DFT results

Crystal  Symmetry  Method  Remark  Result
HfAuAg  P4/nmm  PET-OMAD-S (machine-learned potential)  -  shear modulus (Hill average) 48.16 GPa; Young's modulus (Hill average) 128.8 GPa; elastic constant C11 166.6 GPa; elastic constant C12 132.3 GPa; elastic constant C13 102.7 GPa; elastic constant C33 180.6 GPa
Ga2AlAsTe2S  Cm  DFT (PBEsol)  -  shear modulus (Hill average) 23.69 GPa; Young's modulus (Hill average) 58.42 GPa; highest zone-centre vibration of the computed cell 473.6 cm⁻¹; energy of mixing from Ga2AlAsTe3 and Ga2AlAsS3 in the Cm structure -11.76 meV/atom; Poisson's ratio (Hill average) 0.233; longitudinal speed of sound in a polycrystal 3.791 km/s
Li2SrAg2P2  R-3m  PET-MAD-S 1.6 (machine-learned potential)  -  shear modulus (Hill average) 34.68 GPa; Young's modulus (Hill average) 86.21 GPa; elastic constant C11 130.7 GPa; elastic constant C12 45.83 GPa; elastic constant C13 16.47 GPa; elastic constant C33 97.16 GPa
TiNb7Al4C4  P3m1  PET-OMat-S (machine-learned potential)  -  shear modulus (Hill average) 101.2 GPa; Young's modulus (Hill average) 249.9 GPa; elastic constant C11 281.5 GPa; elastic constant C12 72.94 GPa; elastic constant C13 112.5 GPa; elastic constant C33 259.0 GPa
BaMgIn3  I-4m2  PET-OMat-S (machine-learned potential)  -  shear modulus (Hill average) 20.49 GPa; Young's modulus (Hill average) 51.32 GPa; Poisson's ratio (Hill average) 0.252; longitudinal speed of sound in a polycrystal 3.340 km/s; transverse speed of sound in a polycrystal 1.922 km/s; elastic Debye temperature 203.8 K
TiTaMo2  Cmcm  PET-OMAD-S (machine-learned potential)  -  shear modulus (Hill average) 35.00 GPa; Young's modulus (Hill average) 98.80 GPa; Poisson's ratio (Hill average) 0.411; longitudinal speed of sound in a polycrystal 4.591 km/s; transverse speed of sound in a polycrystal 1.782 km/s; elastic Debye temperature 239.5 K
Pt5Sn  Cmmm  PET-OMAD-S (machine-learned potential)  -  shear modulus (Hill average) 49.24 GPa; Young's modulus (Hill average) 137.8 GPa; Poisson's ratio (Hill average) 0.400; longitudinal speed of sound in a polycrystal 3.909 km/s; transverse speed of sound in a polycrystal 1.597 km/s; elastic Debye temperature 215.0 K
LaYGa2Al2  P-3m1  PET-MAD-S 1.6 (machine-learned potential)  -  shear modulus (Hill average) 44.98 GPa; Young's modulus (Hill average) 111.0 GPa; elastic constant C11 140.3 GPa; elastic constant C12 35.10 GPa; elastic constant C13 48.79 GPa; elastic constant C33 88.87 GPa
Ga2In8AsP3Sb6  Pm  PET-MAD-S 1.6 (machine-learned potential)  -  shear modulus (Hill average) 23.91 GPa; Young's modulus (Hill average) 61.85 GPa; highest zone-centre vibration of the computed cell 309.1 cm⁻¹; energy of mixing from GaIn4As2Sb3 and GaIn4P2Sb3 in the R3m structure 0.117 meV/atom; Poisson's ratio (Hill average) 0.293; Vickers hardness (empirical estimate) 3.610 GPa
Zr10Cu4InGa  Cmmm  PET-MAD-S 1.6 (machine-learned potential)  doubtful: it relaxed to a cell whose proportions differ from the given one's by over 8%  shear modulus (Hill average) 28.38 GPa; Young's modulus (Hill average) 78.03 GPa; highest zone-centre vibration of the computed cell 227.8 cm⁻¹; energy of mixing from Zr5Cu2In and Zr5Cu2Ga in the I4/mmm structure 3.546 meV/atom; Poisson's ratio (Hill average) 0.375; longitudinal speed of sound in a polycrystal 4.400 km/s
KBa2BiO5  Immm  DFT (PBEsol)  -  shear modulus (Hill average) 25.82 GPa; Young's modulus (Hill average) 69.51 GPa; Poisson's ratio (Hill average) 0.346; longitudinal speed of sound in a polycrystal 4.278 km/s; transverse speed of sound in a polycrystal 2.075 km/s
CaAgO2  C2/m  SevenNet-l3i5 (machine-learned potential)  -  shear modulus (Hill average) 38.26 GPa; Young's modulus (Hill average) 99.30 GPa; highest zone-centre vibration of the computed cell 468.7 cm⁻¹; Poisson's ratio (Hill average) 0.298; longitudinal speed of sound in a polycrystal 4.978 km/s; transverse speed of sound in a polycrystal 2.672 km/s